r2SCAN run on cubic Sc4NiPd3 (Im-3m), point defect Va(Pd)^{×} finished: change in net magnetic moment per vacancy = 0.00 μB
derived from HSE06, and from the study of self-trapping (r²SCAN, with the carrier's self-interaction removed), with any spin-orbit correction run on monoclinic NaCuP2O6 (C2/c) finished: calculated conduction band minimum relative to the small hole polaron level, with any spin-orbit correction to Eg = 2.03 eV
r²SCAN+rVV10 run on tetragonal ordered Sn0.2Si0.8 (I4_1/a) finished: density ρ = 3.41 g/cm3, energy above the lowest-energy combination of other phases = 68 meV atom⁻¹, E_coh per atom = 4.48 eV/atom
r2SCAN run on cubic HfNi5(110) slab (F-43m) finished: E_surf = 2.43 J m⁻²